PtSi on Ga2AsP(110) by r²SCAN with HSE06 band edges (remark: this method failed a lab check: a barrier's change between two contacts on one III–V crystal; this method failed a lab check: a barrier's change between two nitrides or other such compounds on Si or Ge) → electron barrier 1.17 eV, hole barrier 0.642 eV
Ca(001)/KBr(001) by r²SCAN+rVV10 with HSE06 band edges → electron barrier 0.650 eV
film of body-centered cubic Mo(110) on orthorhombic AlTaO₄(010) by r²SCAN+rVV10 with HSE06 band edges (remark: this method failed a lab check: a barrier's change between two metals on one substrate) → electron barrier 0.501 eV, hole barrier 4.48 eV
film of orthorhombic PdSi(011) on orthorhombic Si₂N₂O(100) by r²SCAN+rVV10 with HSE06 band edges (remark: this method failed a lab check: a barrier's change between two metals on one substrate) → electron barrier 4.02 eV, hole barrier 2.64 eV
film of orthorhombic ScGe(001) on anosovite-type Ta₃N₅(001) by r²SCAN+rVV10 with HSE06 band edges (remark: this method failed a lab check: a barrier's change between two metals on one substrate) → electron barrier 0.538 eV, hole barrier 1.70 eV
Ti on BeTe(001) by r²SCAN with HSE06 band edges (remark: this method failed a lab check: a barrier's change between two contacts on one III–V crystal; this method failed a lab check: a barrier's change between two nitrides or other such compounds on Si or Ge) → electron barrier 1.61 eV, hole barrier 0.797 eV
Fm-3m Ag(111) on I-42m Ag2ZnSnS4(001) by r²SCAN+rVV10 with HSE06 band edges (remark: this method failed a lab check: a barrier's change between two metals on one substrate) → electron barrier 0.246 eV, hole barrier 1.08 eV
film of 1T-PtTe₂(0001) on orthorhombic LaAsTe(100) by r²SCAN+rVV10 with HSE06 band edges (remark: this method failed a lab check: a barrier's change between two metals on one substrate) → electron barrier 0.438 eV
Pd/InGaAs₂(110) interface by r²SCAN with HSE06 band edges (remark: this method failed a lab check: a barrier's change between two contacts on one III–V crystal; this method failed a lab check: a barrier's change between two nitrides or other such compounds on Si or Ge) → electron barrier 0.0690 eV, hole barrier 0.450 eV
C2/c Cu6Sn5(110) on Fm-3m SrS(100) by r²SCAN+rVV10 with HSE06 band edges (remark: this method failed a lab check: a barrier's change between two metals on one substrate) → electron barrier 1.11 eV, hole barrier 2.31 eV
Fm-3m Ag(111) on R-3m RbPrSe2(0001) by r²SCAN+rVV10 with HSE06 band edges (remark: this method failed a lab check: a barrier's change between two metals on one substrate; 4f levels left out) → electron barrier 2.43 eV, hole barrier 0.0872 eV
film of cubic HfRu(110) on orthorhombic Si₂N₂O(010) by r²SCAN+rVV10 with HSE06 band edges (remark: this method failed a lab check: a barrier's change between two metals on one substrate) → electron barrier 3.36 eV, hole barrier 3.29 eV
film of cubic ThN(100) on tetragonal InGaAs₂(001) [zincblende (100)] by r²SCAN+rVV10 with HSE06 band edges (remark: this method failed a lab check: a barrier's change between two metals on one substrate) → electron barrier -0.0284 eV, hole barrier 0.587 eV
film of orthorhombic RuB₂(110) on tetragonal K₂MgH₄(001) by r²SCAN+rVV10 with HSE06 band edges (remark: this method failed a lab check: a barrier's change between two metals on one substrate) → electron barrier 3.97 eV, hole barrier 0.637 eV
film of monoclinic TaSe₃(001) on rhombohedral KLaTe₂(101̄4) by r²SCAN+rVV10 with HSE06 band edges (remark: this method failed a lab check: a barrier's change between two metals on one substrate) → electron barrier 2.02 eV, hole barrier -0.0624 eV
Be on GaAs(110) by r²SCAN with HSE06 band edges (remark: this method failed a lab check: a barrier's change between two contacts on one III–V crystal; this method failed a lab check: a barrier's change between two nitrides or other such compounds on Si or Ge) → electron barrier 0.396 eV, hole barrier 0.829 eV; vs expt.: Be on GaAs: Schottky barrier for electrons = 0.81 eV (n-type)